Relaxed structures from a DFT study of an ordered monolayer of the carboxylic acid C12H22O2 (R-COOH → RCOO* + ½ H2, R = undec-10-enyl) on bare Au(111)

They can include metastable forms, forms that only their symmetry keeps from distorting, and reference structures, such as a clean host or a free molecule. Many lattices were held, and may come from another functional. Learned potentials proposed many of the starting structures, and made any amorphous part.

A slab (20 Au, 24 C, 42 H and 4 O atoms), relaxed in rev-vdW-DF2 with the first 10 atoms held:
90
Lattice="-1.4497 7.5328 0 -4.3491 -2.5109 0 0 0 42" pbc="T T F"
Au -4.349 -0.837 1
Au -1.45 -0.837 1
Au -2.899 1.674 1
Au -4.349 4.185 1
Au -1.45 4.185 1
Au -2.899 -1.674 3.367
Au -4.349 0.837 3.367
Au -1.45 0.837 3.367
Au -2.899 3.348 3.367
Au -1.45 5.859 3.367
Au -2.841 -0.075 5.747
Au -4.324 2.479 5.743
Au -1.393 2.471 5.715
Au -5.758 4.989 5.775
Au -2.86 4.963 5.801
Au -4.273 -0.898 8.137
Au -2.818 1.597 8.055
Au -4.282 4.073 8.148
Au -1.363 4.07 8.118
Au -2.835 6.625 8.14
O -1.369 3.786 10.329
O -4.607 4.089 10.34
O -2.554 6.681 10.319
O -4.35 -0.561 10.373
C -0.706 2.864 10.906
C -1.408 6.664 10.877
C -0.752 2.888 12.426
C -1.441 6.706 12.398
H -2.975 -1.682 12.577
H -3.783 2.093 12.561
H -0.929 -0.328 12.69
H -1.681 3.399 12.726
H -1.541 5.657 12.735
H -2.972 0.539 12.792
H -0.795 1.852 12.796
H -3.673 4.286 12.829
C -3.892 1.101 13.033
C -4.585 4.867 13.05
C -4.061 1.245 14.548
C -4.784 5.012 14.559
H -4.273 -1.962 14.747
H -5.001 1.795 14.748
H -2.018 -0.825 14.826
H -2.751 2.948 14.809
H -4.206 0.245 14.997
H -4.945 4.016 15.012
H -1.972 1.394 15.11
H -2.699 5.152 15.134
C -2.914 1.954 15.264
C -3.64 5.717 15.284
C -3.171 2.118 16.763
C -3.899 5.887 16.78
H -3.387 -1.073 16.92
H -4.11 2.688 16.905
H -1.839 3.799 17.041
H -1.117 0.035 17.056
H -3.355 1.127 17.217
H -4.086 4.898 17.239
H -1.107 2.236 17.401
H -1.833 6.006 17.413
C -2.041 2.82 17.513
C -2.767 6.588 17.528
C -1.61 -0.743 19.015
C -2.337 3.023 18.999
H -2.539 -0.15 19.125
H -3.266 3.617 19.106
H -0.255 0.92 19.284
H -0.982 4.686 19.27
H -2.554 2.048 19.473
H -3.275 5.815 19.488
H -4.63 0.609 19.672
H -5.352 4.376 19.683
C -0.48 -0.047 19.77
C -1.208 3.719 19.756
C -1.528 3.957 21.239
C -0.797 0.191 21.253
H -1.737 0.777 21.316
H -2.466 4.547 21.299
H -3.721 -0.65 21.499
H -4.457 3.12 21.497
H -1.738 3 21.746
H -2.452 6.766 21.761
C -4.059 -1.581 21.972
C -4.789 2.182 21.961
C -3.495 -1.954 23.125
C -4.218 1.796 23.105
H -2.717 -1.351 23.599
H -4.509 0.87 23.608
H -3.438 2.395 23.583
H -5.243 4.66 23.637

A slab (20 Au, 24 C, 42 H and 4 O atoms), relaxed in rev-vdW-DF2 with the first 10 atoms held:
90
Lattice="-1.4497 7.5328 0 -4.3491 -2.5109 0 0 0 42" pbc="T T F"
Au -4.349 -0.837 1
Au -1.45 -0.837 1
Au -2.899 1.674 1
Au -4.349 4.185 1
Au -1.45 4.185 1
Au -2.899 -1.674 3.367
Au -4.349 0.837 3.367
Au -1.45 0.837 3.367
Au -2.899 3.348 3.367
Au -1.45 5.859 3.367
Au -1.403 2.443 5.738
Au -4.287 2.48 5.715
Au -2.858 5.013 5.75
Au -2.863 -0.036 5.805
Au -5.737 4.975 5.768
Au -4.273 -0.903 8.133
Au -2.822 1.619 8.141
Au -4.226 4.098 8.112
Au -1.345 4.114 8.055
Au -2.792 6.599 8.148
O -4.472 -1.145 10.313
O -1.19 -0.667 10.336
O -4.021 3.918 10.338
O -3.116 1.814 10.363
C -0.655 0.356 10.873
C -3.595 2.861 10.906
C -0.702 0.39 12.395
C -3.65 2.875 12.426
H -3.899 -0.315 12.602
H -1.686 0.827 12.645
H -2.489 4.692 12.576
H -4.612 3.321 12.723
H -3.625 1.837 12.794
H -1.534 3.216 12.777
H -4.406 5.753 12.798
H -2.182 6.884 12.761
C -2.5 3.687 13.036
C -3.929 -1.323 13.051
C -4.109 -1.235 14.567
C -2.658 3.792 14.555
H -2.932 0.558 14.844
H -0.737 1.743 14.792
H -3.632 4.265 14.781
H -1.476 5.584 14.83
H -4.169 -2.254 14.997
H -2.719 2.775 14.988
H -2.027 -0.933 15.081
H -4.922 1.577 15.067
C -3.005 -0.457 15.279
C -1.55 4.568 15.262
C -3.226 -0.344 16.787
C -1.776 4.678 16.771
H -4.207 0.13 16.979
H -2.757 5.151 16.96
H -2.052 1.45 17.059
H -4.95 3.96 17.05
H -3.3 -1.357 17.227
H -1.85 3.663 17.207
H -1.154 -0.039 17.336
H -4.055 2.469 17.33
C -2.134 0.442 17.51
C -5.036 2.951 17.5
C -2.381 0.581 19.012
C -5.288 3.088 19.001
H -3.363 1.059 19.18
H -1.921 6.08 19.166
H -1.21 2.381 19.271
H -4.116 4.885 19.264
H -2.463 -0.424 19.47
H -1.026 4.594 19.458
H -0.315 0.898 19.585
H -3.224 3.401 19.58
C -1.298 1.379 19.734
C -4.207 3.884 19.728
C -1.575 1.542 21.235
C -4.486 4.046 21.228
H -5.464 4.552 21.342
H -2.553 2.048 21.35
H -4.635 0.801 21.49
H -3.2 5.818 21.486
H -1.687 0.553 21.715
H -4.597 3.057 21.708
C -0.53 2.344 21.947
C -3.442 4.849 21.94
C -4.251 -0.531 23.066
C -2.811 4.483 23.058
H -3.5 0.107 23.539
H -3.017 3.525 23.545
H -2.061 5.121 23.531
H -4.459 -1.488 23.556

A slab (20 Au, 24 C, 42 H and 4 O atoms), relaxed in rev-vdW-DF2 with the first 10 atoms held:
90
Lattice="-1.4497 7.5328 0 -4.3491 -2.5109 0 0 0 42" pbc="T T F"
Au -4.349 -0.837 1
Au -1.45 -0.837 1
Au -2.899 1.674 1
Au -4.349 4.185 1
Au -1.45 4.185 1
Au -2.899 -1.674 3.367
Au -4.349 0.837 3.367
Au -1.45 0.837 3.367
Au -2.899 3.348 3.367
Au -1.45 5.859 3.367
Au -2.855 4.949 5.74
Au -5.735 4.988 5.734
Au -2.863 -0.035 5.76
Au -4.289 2.452 5.765
Au -1.396 2.468 5.781
Au -4.231 -0.98 8.149
Au -4.217 4.072 8.124
Au -1.326 4.097 8.112
Au -2.804 6.583 8.057
Au -2.757 1.521 8.165
O -4.673 3.965 10.305
O -1.513 4.519 10.292
O -4.483 -0.783 10.357
O -2.425 1.628 10.367
C -5.423 3.081 10.824
C -1.279 1.786 10.906
H -2.472 6.481 12.129
C -1.556 5.866 12.243
C -1.318 2.039 12.41
H -4.184 1.098 12.486
H -2.209 2.662 12.585
H -4.608 5.03 12.609
H -1.877 4.917 12.697
H -3.559 -0.484 12.924
H -1.533 1.067 12.891
C -4.435 0.177 13.039
H -3.938 3.478 13.095
C -4.867 4.075 13.095
C -4.693 0.476 14.52
C -5.307 4.302 14.538
H -0.423 -0.097 14.562
H -1.244 3.628 14.605
H -3.294 2.111 14.78
H -3.942 5.936 14.904
H -0.607 2.048 15.042
H -1.238 5.85 15.003
H -2.629 0.529 15.187
C -3.542 1.151 15.266
H -3.293 4.348 15.311
C -4.21 4.968 15.366
C -3.857 1.396 16.744
H -4.771 2.018 16.82
C -4.574 5.185 16.833
H -4.039 -1.728 16.898
H -2.472 3.033 17.038
H -1.741 -0.719 17.149
H -4.111 0.436 17.23
H -4.834 4.217 17.298
H -1.811 1.45 17.445
C -2.725 2.07 17.519
H -2.538 5.227 17.552
C -3.451 5.85 17.625
C -3.053 2.307 18.994
H -3.966 2.93 19.069
C -3.783 6.083 19.098
H -3.246 -0.827 19.173
H -1.667 3.942 19.285
H -0.949 0.185 19.381
H -3.308 1.346 19.478
H -4.038 5.122 19.58
H -1.007 2.362 19.7
C -1.922 2.981 19.768
H -1.733 6.139 19.788
C -2.648 6.756 19.866
C -2.257 3.229 21.246
C -1.521 -0.532 21.347
H -3.189 3.828 21.295
H -2.451 0.069 21.404
H -5.166 2.373 21.506
H -4.437 -1.381 21.608
H -2.48 2.276 21.754
H -3.19 6.046 21.854
C -1.168 3.956 21.975
C -0.421 0.189 22.065
C -4.965 1.065 23.131
C -5.635 4.805 23.196
H -4.183 1.66 23.61
H -0.926 2.659 23.64
H -4.842 5.389 23.671
H -1.58 6.385 23.689

A slab (12 Au, 12 C, 21 H and 2 O atoms), relaxed in rev-vdW-DF2 with the first 6 atoms held:
47
Lattice="0 5.0219 0 -4.3491 -2.5109 0 0 0 42" pbc="T T F"
Au -1.45 -0.837 1
Au -2.899 1.674 1
Au 0 1.674 1
Au -2.899 -1.674 3.367
Au -1.45 0.837 3.367
Au 0 3.348 3.367
Au -1.459 2.493 5.736
Au -2.929 0.009 5.766
Au -4.327 2.512 5.769
Au -1.468 -0.836 8.071
Au -0.024 1.702 8.125
Au -2.916 1.698 8.178
O -0.271 1.514 10.31
O -2.562 1.491 10.413
C -1.395 1.369 10.899
H -2.501 -0.777 12.224
C -1.271 0.996 12.372
H -0.283 0.523 12.487
C -2.364 0.078 12.912
H -3.334 0.608 12.926
H -1.234 1.941 12.948
C -1.989 -0.416 14.311
H -3.163 2.787 14.283
H -1.005 4.099 14.257
C -2.995 -1.369 14.952
H -3.977 -0.866 15.048
H -1.836 0.453 14.981
H -1.562 2.643 16.218
H -3.725 1.339 16.33
C -2.541 3.152 16.323
H -2.355 -1.003 16.988
C -3.531 2.203 16.996
H -0.158 0.204 17.114
H -2.085 1.175 18.236
H -4.25 -0.105 18.41
C -3.052 1.701 18.358
H -2.839 2.566 19.016
C -4.047 0.774 19.052
H -0.668 3.805 19.168
H -2.597 -0.228 20.304
C -3.561 0.306 20.433
H -0.435 0.98 20.607
H -3.35 1.186 21.066
C -0.189 1.918 21.125
C -0.778 2.188 22.293
H -1.495 1.501 22.749
H -0.56 3.112 22.838

A slab (12 Au, 12 C, 21 H and 2 O atoms), relaxed in rev-vdW-DF2 with the first 6 atoms held:
47
Lattice="0 5.0219 0 -4.3491 -2.5109 0 0 0 42" pbc="T T F"
Au -1.45 -0.837 1
Au -2.899 1.674 1
Au 0 1.674 1
Au -2.899 -1.674 3.367
Au -1.45 0.837 3.367
Au 0 3.348 3.367
Au -1.457 2.519 5.738
Au -2.874 0.014 5.766
Au -0.006 4.993 5.769
Au -4.328 -0.846 8.074
Au -2.855 1.656 8.13
Au -1.411 4.162 8.176
O -2.866 1.956 10.319
O -1.736 3.95 10.41
C -2.409 2.994 10.907
H -3.7 -0.03 12.273
C -2.737 3.057 12.395
H -3.616 2.412 12.549
C -2.998 -0.563 12.943
H -2.064 0.028 12.926
H -1.897 2.579 12.936
H -0.144 1.251 14.335
H -0.234 3.78 14.337
C -3.572 -0.644 14.359
H -2.866 -1.196 15.013
C -3.899 0.703 14.998
H -2.978 1.314 15.075
H -1.11 2.466 16.297
H -1.199 -0.031 16.369
C -0.189 3.076 16.381
H -3.86 -0.007 17.045
C -0.529 4.413 17.036
H -3.955 2.509 17.132
H -2.119 3.678 18.309
H -2.175 1.171 18.445
C -1.184 4.265 18.409
C -1.494 0.577 19.085
H -0.528 3.665 19.07
H -0.565 1.172 19.171
H -3.054 -0.168 20.383
C -2.111 0.407 20.482
H -3.104 2.378 20.65
H -1.435 -0.201 21.109
C -2.394 1.712 21.161
C -1.836 2.113 22.306
H -1.12 1.481 22.841
H -2.071 3.081 22.754

A slab (12 Au, 12 C, 21 H and 2 O atoms), relaxed in rev-vdW-DF2 with the first 6 atoms held:
47
Lattice="0 5.0219 0 -4.3491 -2.5109 0 0 0 42" pbc="T T F"
Au -1.45 -0.837 1
Au -2.899 1.674 1
Au 0 1.674 1
Au -2.899 -1.674 3.367
Au -1.45 0.837 3.367
Au 0 3.348 3.367
Au -1.42 2.53 5.733
Au -2.874 -0.017 5.768
Au -0.004 0.022 5.768
Au -4.284 -0.792 8.128
Au -2.845 1.703 8.071
Au -1.38 4.214 8.178
O -0.229 1.821 10.312
O -1.373 3.806 10.414
C -0.893 2.737 10.904
H -3.277 2.609 12.256
C -1.119 2.473 12.389
H -1.001 1.388 12.534
H -2.511 -0.975 12.929
C -2.468 2.943 12.933
H -0.289 2.958 12.938
H -0.506 -0.036 14.303
H -2.616 1.284 14.307
C -2.692 2.389 14.343
C -4.028 -2.254 14.978
H -1.867 2.72 15.005
H -4.095 -1.152 15.077
H -4.17 1.015 16.236
H -2.054 -0.31 16.322
C -4.239 2.116 16.344
C -1.222 -0.035 17
H -3.409 2.401 17.021
H -1.284 1.064 17.122
H -1.384 3.212 18.227
C -1.426 -0.71 18.355
H -3.591 -0.608 18.386
C -2.739 -0.331 19.036
H -0.581 4.563 19.025
H -2.792 0.769 19.15
H -2.879 2.934 20.287
C -2.904 -0.987 20.416
H -0.759 1.644 20.583
H -2.041 -0.723 21.052
C -4.177 -0.597 21.101
C -4.249 0.057 22.264
H -0.857 2.836 22.716
H -3.345 0.347 22.809

A slab (28 Au, 24 C, 42 H and 4 O atoms), relaxed in rev-vdW-DF2 with the first 14 atoms held:
98
Lattice="-7.2484 2.5109 0 -5.7987 -5.0219 0 0 0 42" pbc="T T F"
Au -8.698 -3.348 1
Au -5.799 -3.348 1
Au -10.148 -0.837 1
Au -7.248 -0.837 1
Au -4.349 -0.837 1
Au -1.45 -0.837 1
Au -5.799 1.674 1
Au -7.248 -4.185 3.367
Au -11.598 -1.674 3.367
Au -8.698 -1.674 3.367
Au -5.799 -1.674 3.367
Au -2.899 -1.674 3.367
Au -7.248 0.837 3.367
Au -4.349 0.837 3.367
Au -7.207 -2.565 5.747
Au -8.701 -0.046 5.731
Au -5.796 -0.024 5.733
Au -2.9 -0.036 5.727
Au -10.15 -2.537 5.752
Au -4.349 -2.515 5.792
Au -7.217 2.491 5.776
Au -8.643 -3.4 8.099
Au -10.122 -0.911 8.101
Au -7.256 -0.904 8.107
Au -1.444 -0.895 8.109
Au -4.325 -0.846 8.142
Au -5.817 1.592 8.134
Au -5.797 -3.391 8.224
O -10.341 -0.86 10.276
O -4.266 -0.412 10.368
O -5.746 1.333 10.36
O -5.373 -3.242 10.451
C -4.19 -3.219 10.912
C -4.938 0.521 10.918
H -9.111 -2.655 11.951
H -2.547 -1.437 12.091
H -2.523 0.809 12.218
C -4.013 -2.977 12.409
H -9.102 -0.505 12.414
C -4.686 0.747 12.401
C -9.134 -3.56 12.586
H -4.86 -2.36 12.75
C -9.909 0.179 12.727
H -5.508 1.355 12.81
H -11.367 -1.444 12.916
H -4.673 -0.223 12.923
H -7.397 -1.674 13.605
H -0.978 -0.445 13.737
H -6.73 -3.263 13.981
C -8.887 -3.18 14.045
H -7.552 0.48 14.107
C -2.461 -1.947 14.191
C -7.517 -2.545 14.279
H -9.679 -2.485 14.383
C -8.334 1.198 14.416
H -3.25 -1.242 14.512
H -3.186 0.942 14.683
H -9.819 -0.327 14.841
H -5.788 -0.622 15.297
H -5.135 -4.399 15.368
H -5.134 -2.213 15.687
C -7.294 -2.113 15.728
H -5.912 1.547 15.749
C -8.074 1.642 15.854
C -5.92 -1.49 15.972
H -8.081 -1.394 16.024
C -6.693 2.271 16.052
H -1.603 -0.147 16.166
H -7.421 -2.987 16.395
H -8.18 0.775 16.534
H -10.773 -0.773 17.026
H -4.224 0.476 16.98
H -10.07 -2.35 17.381
H -3.534 -1.101 17.356
C -5.701 -1.043 17.417
C -12.237 -2.296 17.489
C -4.334 -0.398 17.649
C -10.867 -1.65 17.693
H -6.498 -0.334 17.707
H -5.779 -4.095 17.791
H -5.822 -1.91 18.094
H -6.547 1.862 18.172
H -8.443 -3.382 18.639
H -9.175 0.4 18.671
C -10.619 -1.206 19.143
C -4.112 0.051 19.101
C -9.324 -0.472 19.323
C -2.815 0.779 19.301
H -4.207 -3.055 19.444
H -4.95 0.718 19.385
H -10.655 -2.076 19.823
H -4.164 -0.816 19.784
C -8.368 -0.784 20.203
C -1.885 0.473 20.209
H -6.765 -3.963 20.302
H -7.452 -0.192 20.282
H -8.465 -1.642 20.874
H -2.004 -0.374 20.89

A slab (28 Au, 24 C, 42 H and 4 O atoms), relaxed in rev-vdW-DF2 with the first 14 atoms held:
98
Lattice="-2.8994 10.0437 0 -4.3491 -2.5109 0 0 0 42" pbc="T T F"
Au -4.349 -0.837 1
Au -1.45 -0.837 1
Au -2.899 1.674 1
Au -4.349 4.185 1
Au -1.45 4.185 1
Au -5.799 6.696 1
Au -2.899 6.696 1
Au -2.899 -1.674 3.367
Au -4.349 0.837 3.367
Au -1.45 0.837 3.367
Au -5.799 3.348 3.367
Au -2.899 3.348 3.367
Au -4.349 5.859 3.367
Au -2.899 8.37 3.367
Au -4.345 -2.448 5.744
Au -2.902 5.06 5.742
Au -4.338 7.563 5.732
Au -2.914 0.043 5.759
Au -1.451 2.52 5.797
Au -4.325 2.557 5.773
Au -5.81 5.032 5.779
Au -1.41 -0.778 8.112
Au -4.326 4.26 8.128
Au -1.435 4.254 8.103
Au -5.8 6.796 8.102
Au -4.314 -0.771 8.201
Au -2.871 1.728 8.194
Au -2.889 6.783 8.17
O -4.292 4.505 10.328
O -4.065 -0.549 10.431
O -3.068 1.518 10.428
O -3.305 6.577 10.385
C -3.914 5.581 10.898
C -3.583 0.496 10.984
H -6.411 5.655 11.823
H -5.785 7.285 12.145
H -1.508 3.096 12.36
C -4.308 5.694 12.358
C -3.696 0.537 12.503
C -5.744 6.233 12.488
H -5.115 2.177 12.609
H -4.262 4.687 12.798
H -3.598 -0.493 12.883
C -5.061 1.115 12.917
H -2.874 1.147 12.913
H -3.596 6.349 12.885
H -3.993 8.63 13.499
C -6.218 6.11 13.935
H -0.45 0.164 13.967
H -3.105 3.522 14.219
H -6.159 5.044 14.235
C -3.286 9.125 14.194
C -5.31 0.98 14.422
H -2.402 5.095 14.613
H -5.515 6.643 14.605
H -0.876 2.425 14.708
C -2.334 4.014 14.843
H -4.516 1.509 14.987
H -2.952 -1.123 15.303
C -3.713 8.87 15.64
H -2.267 0.421 15.823
H -3.657 7.781 15.843
C -2.211 -0.673 15.992
H -4.823 3.833 15.999
C -2.682 3.79 16.314
H -2.976 9.335 16.325
H -4.129 5.394 16.448
H -2.624 2.708 16.546
C -4.077 4.308 16.668
H -1.928 4.278 16.962
H -4.745 -0.927 17.151
C -2.599 -0.99 17.436
H -5.452 7.957 17.591
H -4.045 0.608 17.674
C -3.987 -0.487 17.827
H -2.269 6.651 17.783
H -1.843 -0.565 18.123
C -4.48 4.07 18.122
H -5.908 5.697 18.225
H -4.451 2.984 18.342
C -5.87 4.613 18.45
H -3.731 4.533 18.792
H -2.199 1.761 19.055
C -4.348 -0.819 19.282
H -4.281 -1.918 19.417
H -4.12 6.955 19.628
C -1.373 2.152 19.666
C -6.276 4.385 19.914
H -3.603 -0.369 19.963
H -1.877 5.809 20.12
C -3.305 7.404 20.214
H -5.545 4.872 20.585
C -1.651 2.993 20.667
H -2.676 3.29 20.899
C -3.595 8.36 21.1
H -5.207 0.895 21.299
H -4.62 8.7 21.266
H -2.812 8.837 21.698

A slab (28 Au, 24 C, 42 H and 4 O atoms), relaxed in rev-vdW-DF2 with the first 14 atoms held:
98
Lattice="-7.2484 2.5109 0 -5.7987 -5.0219 0 0 0 42" pbc="T T F"
Au -8.698 -3.348 1
Au -5.799 -3.348 1
Au -10.148 -0.837 1
Au -7.248 -0.837 1
Au -4.349 -0.837 1
Au -1.45 -0.837 1
Au -5.799 1.674 1
Au -7.248 -4.185 3.367
Au -11.598 -1.674 3.367
Au -8.698 -1.674 3.367
Au -5.799 -1.674 3.367
Au -2.899 -1.674 3.367
Au -7.248 0.837 3.367
Au -4.349 0.837 3.367
Au -10.134 -2.561 5.743
Au -7.25 -2.557 5.743
Au -4.368 -2.569 5.746
Au -8.715 -0.008 5.742
Au -5.793 -0.048 5.722
Au -2.889 -0.025 5.788
Au -7.27 2.466 5.786
Au -10.174 -0.959 8.119
Au -7.263 -0.877 8.085
Au -4.379 -0.94 8.058
Au -5.807 1.586 8.138
Au -5.836 -3.49 8.151
Au -8.703 -3.39 8.171
Au -1.492 -0.994 8.251
O -4.298 -0.803 10.215
O -5.993 -3.275 10.359
O -8.259 -2.955 10.386
O -2.038 -1 10.526
C -7.101 -2.984 10.918
C -3.231 -0.819 10.919
H -5.543 0.053 12.132
H -4.372 1.363 12.053
C -7.018 -2.638 12.406
H -7.822 -0.623 12.368
C -3.501 -0.582 12.401
H -9.038 -1.889 12.492
H -5.985 -2.322 12.621
C -4.624 0.44 12.605
H -3.783 -1.56 12.837
C -8.04 -1.593 12.857
H -2.563 -0.277 12.89
H -7.175 -3.585 12.955
H -11.603 -2.32 13.709
H -6.949 1.36 13.716
C -4.9 0.765 14.069
C -6.053 1.758 14.232
H -10.143 -0.772 14.323
C -8.092 -1.418 14.377
H -8.977 0.549 14.363
H -3.99 1.173 14.549
H -5.137 -0.166 14.621
H -7.114 -1.069 14.761
C -9.194 -0.446 14.793
H -8.268 -2.402 14.852
H -1.187 0.144 15.356
H -5.844 -3.534 15.474
C -6.386 2.039 15.696
C -6.095 -4.52 15.911
H -4.223 -2.18 16.03
H -11.284 -2.592 16.209
H -3.074 -0.851 16.169
H -6.622 1.082 16.2
C -9.427 -0.302 16.296
C -3.326 -1.845 16.587
H -9.652 -1.29 16.738
H -8.503 0.048 16.796
H -8.487 -3.704 17.099
H -7.337 -2.386 17.34
C -6.445 -4.366 17.391
H -5.709 -1.025 17.648
C -7.595 -3.404 17.683
H -0.896 -0.34 17.801
H -4.553 0.29 17.831
H -5.545 -4.041 17.946
C -3.696 -1.686 18.061
C -4.842 -0.691 18.25
H -3.983 -2.668 18.482
H -2.811 -1.362 18.64
H -10.026 -2.648 18.883
C -7.956 -3.372 19.176
H -7.332 0.136 19.169
C -9.131 -2.502 19.504
H -2.383 0.611 19.489
C -5.292 -0.509 19.706
H -7.079 -3.059 19.771
C -6.485 0.393 19.82
H -5.546 -1.507 20.116
H -4.464 -0.12 20.325
C -9.175 -1.605 20.492
C -6.592 1.444 20.637
H -10.073 -1.014 20.688
H -7.5 2.052 20.667
H -8.316 -1.423 21.143
H -5.776 1.734 21.304
